{"formula": "P4/nmm LaOF(100) on P63/mmc WSe2(0001), fit 2", "xc": "r2SCAN+rVV10 with HSE06 band edges", "E_v(LaOF) - E_v(WSe2) [eV]": -0.954, "E_c(LaOF) - E_c(WSe2) [eV]": 4.02}
{"formula": "Fm-3m Au(100) on Cmce KO(010)", "xc": "r2SCAN+rVV10", "minimum interfacial distance [angstrom]": 3.05, "interface dipole Δ [eV]": 2.63}